Computed values

We ran r2SCAN+SOC on HfNbPd4 in Pmmm (on the lattice of TaNbPd4) and found that its density of states within about 0.2 eV of the Fermi level is 0.596 states/eV per atom.